Q: What does GGA-PBE give for the (10-10) surface of 4H-Ag (P63/mmc) (9.9 Å film)?
A: The density of states within about 0.2 eV of the Fermi level is 0.285 states/eV per atom.

Task: estimate the GGA-PBEsol result for rutile VO2 (P42/mnm).
Answer: density of states within about 0.2 eV of the Fermi level 0.502 states/eV per atom, spin polarisation near the Fermi level 82.87 % and largest spin moment on one atom 1.015 μB

Task: estimate the GGA-PBE result for the WSiC₂(112̄0) surface (R3m, rhombohedral) (7.8 Å thin film).
Answer: density of states within about 0.2 eV of the Fermi level 0.410 states/eV per atom

Task: estimate the r2SCAN meta-GGA result for the MnBaGe(100) surface (P4/nmm, tetragonal) (9.9 Å thin film) (remark: doubtful: this method may have relaxed the cell to another structure than the given one).
Answer: density of states within about 0.2 eV of the Fermi level 0.560 states/eV per atom, spin polarisation near the Fermi level 1.89 % and largest spin moment on one atom 2.669 μB

Task: estimate the GGA-PBEsol result for the (010) surface of GeSiC (Imm2) (5.1 Å film).
Answer: density of states within about 0.2 eV of the Fermi level 0.418 states/eV per atom

Task: estimate the WC result for Ni₂Ge₃ (P3̄m1, trigonal).
Answer: density of states within about 0.2 eV of the Fermi level 0.549 states/eV per atom

Q: What does GGA-PBEsol give for the η-Sn₄Au(001) surface (Ccce, orthorhombic) (9.7 Å thin film)?
A: The density of states within about 0.2 eV of the Fermi level is 0.450 states/eV per atom.

Q: What does r2SCAN meta-GGA give for the Rh₂LaAs₂(100) surface (P4/nmm, tetragonal) (4.3 Å thin film)?
A: The density of states within about 0.2 eV of the Fermi level is 0.826 states/eV per atom.

Q: What does GGA-PBE give for the (001) surface of PdSi (palladium monosilicide) (P4/nmm, tetragonal) (15.1 Å thin film) (remark: doubtful)?
A: The density of states within about 0.2 eV of the Fermi level is 0.219 states/eV per atom.

Q: What does DFT-LDA give for PtFeMn (P3m1, trigonal)?
A: The density of states within about 0.2 eV of the Fermi level is 1.255 states/eV per atom and the mean Fermi velocity is 3.290 10⁵ m/s.

Task: estimate the GGA-PBE result for the (001) surface of C54 TiSi2 (Fddd) (6.4 Å film).
Answer: density of states within about 0.2 eV of the Fermi level 0.916 states/eV per atom

Task: estimate the r2SCAN meta-GGA result for the ordered PdGe₀.₅Si₀.₅(100) surface (Pmn2₁, orthorhombic) (5.2 Å thin film).
Answer: density of states within about 0.2 eV of the Fermi level 0.367 states/eV per atom

Task: estimate the revPBE+D3(BJ) result for the InAu(110) surface (P4/mmm, tetragonal) (13.0 Å thin film) (remark: doubtful).
Answer: density of states within about 0.2 eV of the Fermi level 0.300 states/eV per atom

Q: What does GGA-PBE give for Si5C (P3m1)?
A: The density of states within about 0.2 eV of the Fermi level is 0.097 states/eV per atom.

Task: estimate the r2SCAN+D3(BJ) result for Ni3Sn-type LaAl3 (P63/mmc) (remark: doubtful).
Answer: density of states within about 0.2 eV of the Fermi level 0.292 states/eV per atom

Q: What does optB88-vdW give for the (11-20) surface of TaNbC (P3m1) (4.7 Å film)?
A: The density of states within about 0.2 eV of the Fermi level is 0.871 states/eV per atom.

Task: estimate the r2SCAN meta-GGA result for a (110) film of LaC2 (about 14 Å thick, with Ce for the outermost La).
Answer: density of states within about 0.2 eV of the Fermi level 0.372 states/eV per atom, spin polarisation near the Fermi level 14.60 % and largest spin moment on one atom 0.960 μB

Task: estimate the revPBE result for the (110) surface of Mo (Im-3m) (8.9 Å film).
Answer: density of states within about 0.2 eV of the Fermi level 0.968 states/eV per atom

Q: What does PBE+rVV10L give for SnMgNi₂ (Fm3̄m, cubic)?
A: The density of states within about 0.2 eV of the Fermi level is 0.489 states/eV per atom and the mean Fermi velocity is 6.597 10⁵ m/s.

Q: What does GGA-PBE give for In₂Li (P3̄m1, trigonal)?
A: The density of states within about 0.2 eV of the Fermi level is 0.313 states/eV per atom and the mean Fermi velocity is 9.546 10⁵ m/s.

Q: What does rVV10 give for 1T-tantalum(IV) sulfide?
A: The density of states within about 0.2 eV of the Fermi level is 0.548 states/eV per atom and the mean Fermi velocity is 4.898 10⁵ m/s.

Task: estimate the DFT-LDA result for a (100) film of CoFe (about 8 Å thick, with Ru for the outermost Fe) (remark: doubtful).
Answer: density of states within about 0.2 eV of the Fermi level 1.300 states/eV per atom and spin polarisation near the Fermi level -37.10 %

Task: estimate the vdW-DF result for a film, in (100) orientation, of AlCuCo (around 7 angstroms thick, outermost aluminum swapped out for titanium).
Answer: density of states within about 0.2 eV of the Fermi level 0.793 states/eV per atom, spin polarisation near the Fermi level -27.89 % and largest spin moment on one atom 1.207 μB

Q: What does GGA-PBE give for the TaTiSiGe(100) surface (Pmn2₁, orthorhombic) (3.5 Å thin film)?
A: The density of states within about 0.2 eV of the Fermi level is 1.181 states/eV per atom.

Q: What does GGA-PBE give for the (110) surface of rock-salt HfC (Fm-3m) (6.6 Å film)?
A: The density of states within about 0.2 eV of the Fermi level is 0.240 states/eV per atom.

Task: estimate the GGA-PBE result for GaInNAs (P3m1, trigonal).
Answer: density of states within about 0.2 eV of the Fermi level 0.344 states/eV per atom

Task: estimate the GGA-PBEsol result for the Al₂Ga(100) surface (C2/m, monoclinic) (21.0 Å thin film) (remark: doubtful).
Answer: density of states within about 0.2 eV of the Fermi level 0.385 states/eV per atom

Q: What does DFT-LDA give for Fe2SSe (P4mm)?
A: The density of states within about 0.2 eV of the Fermi level is 0.650 states/eV per atom and the mean Fermi velocity is 2.777 10⁵ m/s.

Q: What does GGA-PBE give for the Ru₂Zr(101̄0) surface (P6₃/mmc, hexagonal) (8.9 Å thin film)?
A: The density of states within about 0.2 eV of the Fermi level is 1.416 states/eV per atom.

Task: estimate the GGA-PBE result for the η2-CuAl(100) surface (10.9 Å thin film).
Answer: density of states within about 0.2 eV of the Fermi level 0.324 states/eV per atom

Q: What does r2SCAN meta-GGA give for a film, in (100) orientation, of ordered Zr₀.₅Ti₀.₅Si (~7 Å thick, indexed on the ordered crystal's axes) (remark: doubtful: the average over energy may be far from the value at the Fermi level itself, and can even change the other way)?
A: The density of states within about 0.2 eV of the Fermi level is 0.520 states/eV per atom.

Q: What does r2SCAN+rVV10 give for the (100) surface of TiSi (titanium monosilicide) (Cmmm, orthorhombic) (7.2 Å thin film)?
A: The density of states within about 0.2 eV of the Fermi level is 0.593 states/eV per atom.